First-principles data

According to r2SCAN+U, SrZnNpO5 (C2/c) has a Zn 3d orbital occupancy per atom of 9.9, a DOS-weighted average of E − E_VBM over occupied Zn 3d states of -4.55 eV, a Np 6d orbital occupancy per atom of 1.7, a DOS-weighted average of E − E_VBM over occupied Np 6d states of -3.32 eV, a Np 5f orbital occupancy per atom of 3.5 and a DOS-weighted average of E − E_VBM over occupied Np 5f states of -1.43 eV.
At the r²SCAN level, Ba7HfN6 (Pbcn) shows a Bader volume averaged over Ba sites of 27.0 Å3, a Bader volume averaged over Hf sites of 13.1 Å3 and a Bader volume averaged over N sites of 20.5 Å3.